According to r2SCAN, Al5PAsSb3 (space group Imm2) (at 2 GPa) (remark: doubtful) has a mean electronic relative permittivity of 9.300 and a long-wavelength refractive index (mean over directions) of 3.050.

At the rMS-RPBEl level, W3Ta (space group Ama2) (remark: doubtful) shows a density of states within about 0.2 eV of the Fermi level of 0.660 states/eV per atom.